{"compound": "Sc6Ru5", "space_group": "Immm", "method": "MACE-MPA-0 (machine-learned potential)", "Voigt–Reuss–Hill shear modulus [GPa]": 42.07, "Young's modulus (Voigt–Reuss–Hill average) [GPa]": 112.6, "maximum zone-centre vibrational frequency of the computational cell [cm-1]": 243.9, "polycrystalline Poisson's ratio ν (Hill average)": 0.338, "aggregate compressional wave velocity VP [km/s]": 5.134, "isotropic aggregate VS [km/s]": 2.540}
{"compound": "(101̄0)-oriented SnCdS₂ surface", "space_group": "P6₃mc, #186", "system": "14.1 Å thick layer", "method": "DFT-PBEsol", "remark": "doubtful: the cells may differ in a second way, such as a distortion that only some of them made, so their differences needn't come from the stated change", "calculated band gap Eg [eV]": 0.98}
{"compound": "InPd₂Tm", "space_group": "Fm3̄m, #225", "system": "cadmium-on-indium substitution (Cd_In), 25% Cd doping", "method": "HISS", "electronic DOS in a window of about ±0.4 eV centered on the Fermi energy [states/eV per atom]": 0.767, "near-EF spin polarization [%]": -47.81, "total spin moment ms of the cell [Bohr magnetons]": 4.981, "largest local magnetic moment (spin contribution) [Bohr magnetons]": 1.699}
{"compound": "Sn₃Rh₉Y₃Si₂", "space_group": "P6̄2m, #189", "system": "neutral silicon vacancy defect (Vac_Si), 34-atom supercell", "method": "DFT-r2SCAN", "electronic DOS in a window of about ±0.4 eV centered on the Fermi energy [states/eV per atom]": 0.383}
{"compound": "Pb₄SSe₂Te", "space_group": "Cmmm, #65", "system": "neutral selenium vacancy defect (Vac_Se), 32-atom supercell", "method": "DFT-r2SCAN", "calculated max. energy gap near EF [eV]": 0.385, "calculated occupied-unoccupied gap [eV]": 0.385}
{"compound": "Al₅Co₂", "space_group": "P6₃/mmc, #194", "system": "iridium-on-cobalt substitution (Ir_Co) (12-fold site), sublattice concentration 1/8", "method": "DFT (LDA)", "electronic DOS in a window of about ±0.4 eV centered on the Fermi energy [states/eV per atom]": 0.270}
{"compound": "(100)-oriented In₇Pd₂Ca surface", "space_group": "I4/mmm, #139", "system": "9.2 Å thick layer", "method": "DFT-PBEsol", "vacuum work function [eV]": 4.09}
{"compound": "SnTaSe₂", "space_group": "P6₃/mmc, #194", "system": "neutral boron in an interstitial position (Bᵢ), 32-atom supercell, referenced to the pure elements", "method": "vdW-DF-cx", "remark": "doubtful: it includes the strain energy of another functional's geometry", "formation enthalpy [eV]": 2.22}
{"compound": "VTiZr₃N₅", "space_group": "Imm2, #44", "method": "DFT-r2SCAN", "remark": "not the ground state", "net spin moment [μ_B/atom]": 0.23}
{"compound": "(001)-oriented GaCo₈ surface", "space_group": "I4/mmm, #139", "system": "7.0 Å thick layer", "method": "PET-OMat-S (machine-learned potential)", "specific surface energy [J/m^2]": 2.41}
{"compound": "GaRbBr₆", "space_group": "P1, #1", "system": "tellurium-on-bromine substitution (Te_Br) (site 3 of 6), sublattice concentration 1/18", "method": "DFT-PBEsol", "total spin moment ms of the cell [Bohr magnetons]": 1, "largest local magnetic moment (spin contribution) [Bohr magnetons]": 0.410}
{"compound": "CuIr₇", "space_group": "Fm3̄m, #225", "system": "lithium-on-copper substitution (Li_Cu), sublattice concentration 1/4", "method": "r²SCAN+SOC", "substitutional energy [eV]": -1.27}